Simulation summary

crystal  space group  system  functional  remark  result
ordered Sc0.5Ga0.5N  P4/mmm  -1.6% uniaxial strain along [100]  LDA  -  energy relative to the unstrained cell 3.310 meV/atom; uniaxial stress, positive in tension -6.577 GPa
Ta4N5  I4/m  +1% biaxial strain in the (110) plane  SevenNet-l3i5 (machine-learned potential)  -  energy relative to the unstrained cell 3.673 meV/atom; mean in-plane stress, positive in tension 5.144 GPa
Li2NbAsO6  R3  +3% uniaxial strain along [0001]  PBE  -  energy relative to the unstrained cell 3.013 meV/atom; uniaxial stress, positive in tension 2.821 GPa
TiSO5  Pnma  +2% uniaxial strain along [010]  CHGNet 0.3.0 (machine-learned potential)  -  energy relative to the unstrained cell 1.754 meV/atom; uniaxial stress, positive in tension 2.177 GPa
Pb8Se7Te  C2/m  +2% biaxial strain in the (100) plane, other dimensions held  PBEsol  -  energy relative to the unstrained cell 7.687 meV/atom; mean in-plane stress, positive in tension 2.138 GPa
ZnTe  -  +1.5% biaxial strain in the (110) plane  bond-order (force field)  -  energy relative to the unstrained cell 3.462 meV/atom; mean in-plane stress, positive in tension 1.323 GPa
ordered Hf0.75Zr0.25Mo2  R3m  -1.6% biaxial strain in the (0001) plane  PET-OMAD-S (machine-learned potential)  -  energy relative to the unstrained cell 6.329 meV/atom; mean in-plane stress, positive in tension -3.754 GPa
ZrPtS4  P2/m  -4.5% biaxial strain in the (100) plane, other dimensions held  LDA  -  energy relative to the unstrained cell 46.20 meV/atom; mean in-plane stress, positive in tension -9.586 GPa
Cs3ZnBr5  I4/mcm  -4.5% biaxial strain in the (001) plane, other dimensions held  PBEsol  -  energy relative to the unstrained cell 14.27 meV/atom; mean in-plane stress, positive in tension -1.458 GPa
ordered Ti0.5Hf0.5O2  F-43m  -0.5% biaxial strain in the (001) plane  PBEsol  -  energy relative to the unstrained cell 0.242 meV/atom; mean in-plane stress, positive in tension -0.290 GPa
W2Mo  Fmmm  +1.5% uniaxial strain along [100]  PET-OMat-S (machine-learned potential)  -  energy relative to the unstrained cell 4.159 meV/atom; uniaxial stress, positive in tension 5.501 GPa
WTiO4  Cmmm  -1.2% uniaxial strain along [001]  PET-OMat-S (machine-learned potential)  doubtful: it relaxed to a cell whose proportions differ from the given one's by over 8%  energy relative to the unstrained cell 0.887 meV/atom; uniaxial stress, positive in tension -2.192 GPa
InGa3Sb4  P3m1  +3% biaxial strain in the (0001) plane  PBE  -  energy relative to the unstrained cell 15.89 meV/atom; mean in-plane stress, positive in tension 2.532 GPa
Pt2SbAs  P-6m2  +2% biaxial strain in the (0001) plane  SevenNet-0 (machine-learned potential)  -  energy relative to the unstrained cell 8.721 meV/atom; mean in-plane stress, positive in tension 3.551 GPa
Al3GaAs4  P-43m  -0.75% biaxial strain in the (111) plane  PBEsol  -  energy relative to the unstrained cell 1.344 meV/atom; mean in-plane stress, positive in tension -1.218 GPa
ordered LuSc0.5In0.5N2  I-4m2  -2.25% biaxial strain in the (110) plane  RPBE  -  energy relative to the unstrained cell 15.52 meV/atom; mean in-plane stress, positive in tension -8.669 GPa
In3NPAs  Imm2  +4.5% shear strain between [010] and [001]  PBEsol  -  energy relative to the unstrained cell 5.454 meV/atom; shear stress 1.728 GPa
ordered Na0.5Li0.5NbO3  R3  -3.6% biaxial strain in the (0001) plane  PBEsol  -  energy relative to the unstrained cell 21.76 meV/atom; mean in-plane stress, positive in tension -8.651 GPa
wurtzite BeTe  P6_3mc  -3.6% biaxial strain in the (0001) plane  GFN1-xTB (tight binding)  -  energy relative to the unstrained cell 39.39 meV/atom; mean in-plane stress, positive in tension -8.605 GPa
PtCu3Sn4  P2/m  +2% biaxial strain in the (010) plane, other dimensions held  PET-OMat-S (machine-learned potential)  -  energy relative to the unstrained cell 8.827 meV/atom; mean in-plane stress, positive in tension 3.406 GPa
ordered SrHf0.5Zr0.5N2  C2/m  +4.5% uniaxial strain along [100]  PET-OMat-S (machine-learned potential)  -  energy relative to the unstrained cell 25.36 meV/atom; uniaxial stress, positive in tension 12.28 GPa
ordered Mg0.75Zn0.25O  P4/mmm  -2.4% uniaxial strain along [001]  PBE  -  energy relative to the unstrained cell 3.999 meV/atom; uniaxial stress, positive in tension -5.516 GPa
ordered Sn0.5Ge0.5  C2/m  +1.5% biaxial strain in the (001) plane  r2SCAN  doubtful: it includes the strain energy of another functional's geometry  energy relative to the unstrained cell 0.450 meV/atom
CuPt-ordered In0.5Al0.5P  -  -3% biaxial strain in the (0001) plane  LDA  -  energy relative to the unstrained cell 21.73 meV/atom; mean in-plane stress, positive in tension -5.305 GPa
CdGa2S4  Fd-3m  +2.4% uniaxial strain along [001], other dimensions held  MACE-MPA-0+D3(BJ) (machine-learned potential)  -  energy relative to the unstrained cell 3.393 meV/atom; uniaxial stress, positive in tension 2.202 GPa
Ga5AlSb6  C222  -4.5% biaxial strain in the (001) plane  PET-MAD-S 1.6 (machine-learned potential)  -  energy relative to the unstrained cell 30.11 meV/atom; mean in-plane stress, positive in tension -4.030 GPa
Fe7Co4Ni3  P4/mmm  -2.25% uniaxial strain along [001]  PBEsol  doubtful  energy relative to the unstrained cell 1.237 meV/atom
4H diamond (C)  P63/mmc  +1.6% uniaxial strain along [0001], other dimensions held  Tersoff (force field)  -  energy relative to the unstrained cell 5.715 meV/atom; uniaxial stress, positive in tension 19.86 GPa
WMoCuAl5  P4/mmm  -1.6% biaxial strain in the (001) plane  PBE  -  energy relative to the unstrained cell 9.611 meV/atom
PbO  -  sheet, +3% uniaxial strain in its plane, at right angles to a shortest lattice vector  MACE-MPA-0 (machine-learned potential)  -  energy relative to the unstrained cell 0.243 meV/atom; uniaxial stress, positive in tension 0.083 N/m
NbVN2  P3m1  -1% uniaxial strain along [1-100]  PET-MAD-S 1.6 (machine-learned potential)  -  energy relative to the unstrained cell 0.533 meV/atom; uniaxial stress, positive in tension -1.434 GPa
Ti2TaMo3  Cmmm  +2% biaxial strain in the (001) plane, other dimensions held  EAM (force field)  -  energy relative to the unstrained cell 17.33 meV/atom; mean in-plane stress, positive in tension 7.965 GPa